Calculated properties

Formula & Space group & Case & Functional & Density of states within about 0.4 eV of the Fermi level [states/eV per atom] \\
\hline
BaNb4O6 & No. 65 & Ta-on-Nb substitution (5-fold site), 1 in 12 & r²SCAN & 0.230 \\